Formula, Symmetry, Case, Method, Remark, Defect–defect interaction energy (negative if attractive) [eV]
Rb9BaCu2Sb4, P1, middle pair, r2SCAN, doubtful: it includes the strain energy of another functional's geometry, -0.837